trigonal vanadium nitride (V₂N) (P3̄1m), Co solute, chemical-potential range limited by precipitation of the pure elements or by vacancies forming spontaneously, without other compounds as competing phases by RPBE on r2SCAN geometries (remark: the same calculation in r2SCAN missed its lab check; this route is in doubt) -> activation energy for V-vacancy-mediated diffusion at equilibrium under V-rich conditions, referenced to the most stable site 4.59 eV, equilibrium activation energy Q for diffusion via V vacancies in the N-rich limit, measured from its lowest-energy site 3.32 eV